First-principles data

crystal & symmetry & theory & position of the strongest infrared absorption band [cm⁻¹] & integrated IR intensity (strongest peak) [km/mol] & combined IR intensity of all vibrational modes [km/mol] & maximum polar-mode LO frequency ω$_{LO}$ [cm⁻¹] & experimental value \\
\hline
Bi$_3$AsTe$_6$ & R3m, rhombohedral & r2SCAN+rVV10 and r2SCAN & 52 & 4194 & 7088 & 176 & - \\
Ba$_2$YWO$_6$ & C2/m, monoclinic & r2SCAN+U and HSE06 & 575 & 1875 & 11474 & 748 & - \\
Pr$_2$CuO$_4$ & Cmce, orthorhombic & r2SCAN and HSE06 & 247 & 1728 & 5467 & 731 & - \\
Sr$_4$GeP$_4$ & P$\bar{4}$3n, cubic & r2SCAN+rVV10 and r2SCAN & 213 & 1006 & 4420 & 359 & - \\
gamma-Li$_3$VO$_4$ & - & r²SCAN & 804 & 895 & 4754 & 954 & - \\
BaYCuO$_3$ & Cmcm, orthorhombic & r²SCAN & 246 & 1000 & 3739 & 720 & - \\
InWO$_4$ & P2$_1$/c, monoclinic & r2SCAN+U and HSE06 & 539 & 1445 & 8181 & 734 & - \\
LaBiO$_3$ & R3c, rhombohedral & r²SCAN & 214 & 1316 & 5316 & 548 & - \\
Ca$_2$SeS & R$\bar{3}$m, rhombohedral & r²SCAN & 211 & 932 & 1509 & 318 & - \\
Si & C2/m & r²SCAN & 384 & 5.12 & 11.4 & 500 & Si (Fd-3m): zone-centre LO phonon = 520 cm⁻¹ (Raman scattering) \\
KNaThF$_6$ & P$\bar{3}$, trigonal & r²SCAN & 199 & 635 & 2134 & 482 & - \\
LaCu$_3$Co$_4$O$_{12}$ & Im$\bar{3}$, cubic & r2SCAN+U & 600 & 4491 & 8422 & 688 & - \\